DFT results

* reduced-density amorphous InGaZnO4 (ρ = 5.53 g cm⁻³), O atom (bonded to 1 In, 1 Ga and 1 Zn at 1.87 to 2.11 Å), quenched, defect-free, sample ID 4: r²SCAN (remark: such values missed their lab check; a learned potential made the glass) C_Q (e²qQ/h) of ¹⁷O 5.15 MHz, EFG asymmetry parameter η 0.39